Computed values

compound; case; functional; remark; quadrupole coupling C_Q of ¹⁷O [MHz]
InGaZnO4 quenched into the amorphous state at 270 K ps⁻¹; "O atom (bonded to 2 In and 2 Zn; 3.13 Å from the defect) at interstitial H (charge +1; as a hydroxyl; nearest metals Zn at 2.4 Å, Zn at 2.6 Å, In at 2.7 Å, Ga at 3.0 Å and In at 3.0 Å)"; LAK on r2SCAN geometries; "such values missed their lab check; a learned potential made the glass; includes a lasting rearrangement of the glass"; 2.76